DFT results

With PET-OMat-S (machine-learned potential), we obtain for TiIrSi2 in Pmn21 (remark: without LO-TO splitting) a highest optical phonon frequency at Γ of 386 cm-1. With PET-MAD-S 1.6 (machine-learned potential), we obtain for LiNiO6I in #149 (remark: without LO-TO splitting) a highest optical phonon frequency at Γ of 689 cm-1. Calculations on Ni3Al4 in #12 with SevenNet-l3i5 (machine-learned potential) (remark: without LO-TO splitting) yield a highest optical phonon frequency at Γ of 404 cm-1. Calculations on Pt2AgCu3 in #38 with PET-OMAD-S (machine-learned potential) (remark: without LO-TO splitting) yield a highest optical phonon frequency at Γ of 213 cm-1. With SevenNet-0 (machine-learned potential), we obtain for CoMnAs2 in Pmn21 (remark: without LO-TO splitting) a highest optical phonon frequency at Γ of 261 cm-1. With DFT (LDA), we obtain for Au4O3S3 in #5 (remark: without LO-TO splitting) a highest optical phonon frequency at Γ of 546 cm-1. Calculations on Cd2AsCl in P3m1 with MACE-MPA-0+D3(BJ) (machine-learned potential) (remark: doubtful: it relaxed to a cell whose proportions differ from the given one's by over 8%; without LO-TO splitting) yield a highest optical phonon frequency at Γ of 209 cm-1. Calculations on ordered NiGe0.5Si0.5 in #26 with SevenNet-0 (machine-learned potential) (remark: without LO-TO splitting) yield a highest optical phonon frequency at Γ of 336 cm-1. With MACE-MPA-0 (machine-learned potential), we obtain for In2GaAsSb2 in #44 (remark: without LO-TO splitting) a highest optical phonon frequency at Γ of 204 cm-1. With PBE+D3(BJ), we obtain for WMoSSe3 in #31 (remark: without LO-TO splitting) a highest optical phonon frequency at Γ of 399 cm-1. Calculations on TiNb2CN2 in #164 with MACE-MPA-0 (machine-learned potential) (remark: without LO-TO splitting) yield a highest optical phonon frequency at Γ of 506 cm-1. Calculations on RuCuAl2 in Cmme with MACE-MPA-0 (machine-learned potential) (remark: without LO-TO splitting) yield a highest optical phonon frequency at Γ of 462 cm-1. Calculations on Bi2InSbTe6 in #8 with PET-OMAD-S+D3(BJ) (machine-learned potential) (remark: without LO-TO splitting) yield a highest optical phonon frequency at Γ of 153 cm-1. With PET-MAD-S 1.6 (machine-learned potential), we obtain for WSnS2Te2 in #44 (remark: without LO-TO splitting) a highest optical phonon frequency at Γ of 401 cm-1. With EAM (force field), we obtain for CoCu in #12 (remark: without LO-TO splitting) a highest optical phonon frequency at Γ of 303 cm-1. Calculations on TiAlO3 in R3c with DFT-PBEsol (remark: without LO-TO splitting) yield a highest optical phonon frequency at Γ of 654 cm-1. With PET-MAD-S 1.6 (machine-learned potential), we obtain for Re2AlB2 in #65 (remark: without LO-TO splitting) a highest optical phonon frequency at Γ of 777 cm-1. With DFT-PBEsol, we obtain for MgZn5O6 in #5 (remark: without LO-TO splitting) a highest optical phonon frequency at Γ of 550 cm-1. With DFT-PBE, we obtain for ordered Hf0.5Zr0.5 in #166 (remark: without LO-TO splitting) a highest optical phonon frequency at Γ of 121 cm-1. With DFT-PBEsol, we obtain for TiCrSb2 in #164 (remark: without LO-TO splitting) a highest optical phonon frequency at Γ of 252 cm-1. With MACE-MPA-0 (machine-learned potential), we obtain for Zr4CoAu in #97 (remark: without LO-TO splitting) a highest optical phonon frequency at Γ of 208 cm-1. With DFT-PBEsol, we obtain for ordered TiSi0.5Ge0.5 in #12 (remark: without LO-TO splitting) a highest optical phonon frequency at Γ of 374 cm-1. Calculations on SnGeSeTe in #160 with PET-MAD-S 1.6 (machine-learned potential) (remark: doubtful: it relaxed to a cell whose proportions differ from the given one's by over 8%; without LO-TO splitting) yield a highest optical phonon frequency at Γ of 177 cm-1. Calculations on ZrNb2CN2 in Immm with MACE-MPA-0 (machine-learned potential) (remark: without LO-TO splitting) yield a highest optical phonon frequency at Γ of 536 cm-1. Calculations on TiZrPTe2 in #160 with DFT (LDA) (remark: without LO-TO splitting) yield a highest optical phonon frequency at Γ of 376 cm-1. Calculations on MnRuP2 in #11 with DFT-PBEsol (remark: without LO-TO splitting) yield a highest optical phonon frequency at Γ of 456 cm-1. Calculations on Mg4PdZn in #12 with PET-OMat-S (machine-learned potential) (remark: without LO-TO splitting) yield a highest optical phonon frequency at Γ of 281 cm-1. Calculations on ordered RuP0.5As0.5 in #26 with MACE-MPA-0 (machine-learned potential) (remark: without LO-TO splitting) yield a highest optical phonon frequency at Γ of 419 cm-1. Calculations on In4AlP4Sb in #8 with DFT-PBE (remark: without LO-TO splitting) yield a highest optical phonon frequency at Γ of 399 cm-1. Calculations on ordered Ta0.5Nb0.5C in #187 with DFT-PBEsol (remark: without LO-TO splitting) yield a highest optical phonon frequency at Γ of 693 cm-1. Calculations on Ga6P5As in #5 with DFT-PBE (remark: without LO-TO splitting) yield a highest optical phonon frequency at Γ of 367 cm-1. With PET-MAD-S 1.6 (machine-learned potential), we obtain for In3PSb2 in #156 (remark: without LO-TO splitting) a highest optical phonon frequency at Γ of 297 cm-1.